Computed values

RbO<sub>2</sub>Cl [Cmcm], applied [001]–[100] shear of +5.4% | DFT-PBEsol | energy relative to the unstrained structure: 0.888 meV per atom | shear stress τ: 0.273 GPa
D022 Ni<sub>3</sub>Ta [I4/mmm], +1.2% (100) biaxial strain | DFT (r2SCAN) | calculated band gap E<sub>g</sub>: 0.00 eV
V3Zn [Cmmm] | hybrid DFT (HSE06) | aggregate shear-wave velocity V<sub>S</sub>: 2.779 km/s | Debye temperature derived from elastic moduli: 393.4 K
Li<sub>2</sub>RbSb [R3m] | DFT (r2SCAN) | hole conductivity effective mass (directional harmonic mean): 0.439 m_e
Al<sub>2</sub>ZnTa [P4/mmm] | WC | electronic DOS in a window of about ±0.2 eV centered on the Fermi energy: 0.443 states/eV per atom | mean carrier speed at the Fermi energy: 6.146 10⁵ m/s
Cr<sub>2</sub>Ta [Fd-3m] | PBEsol+DMFT | largest screened d-shell local moment in the paramagnetic phase: 0.235 μ_B | maximum equal-time d-shell moment: 1.974 μ_B | ratio of the quasiparticle effective mass to the band mass: 1.219
MnNa<sub>3</sub>H<sub>6</sub> [R-3], -3.6% biaxial (11-20) strain at constant perpendicular cell length | PBEsol+SOC | net magnetic moment μ: 0.20 μB per atom
HfTl<sub>2</sub>Br<sub>6</sub> [C2/m] | M05-2X | calculated direct gap E<sub>g</sub>,dir: 6.859 eV